formula & symmetry & case & method & computed VBM–CBM gap [eV] \\
\hline
Ga$_{x}$Al$_{1-x}$Sb (x = 0.244) & F$\bar{4}$3m & random mixed crystal & DFT-HSE06 & 1.7 \\
Ni0.75Mn0.25WO4 & P2/c & random alloy & DFT-HSE06 & 3.0 \\